Computed values

| formula | symmetry | case | method | calculated energy band gap [eV] |
|---|---|---|---|---|
| MgLa3Al2(110) surface | P4/mmm, no. 123 | 7.9 Å film | PBEsol | 0.00 |
| Zr3VIn2C2(11-20) surface | P3m1, no. 156 | 4.9 Å film | HSE06 | 0.00 |
| Ru2Ni(001) surface | Cmcm, no. 63 | 4.2 Å film | HSE06 | 0.00 |
| Rh3Cu7 | C2/m | (110) surface, 14.1 Å film | HISS | 0.00 |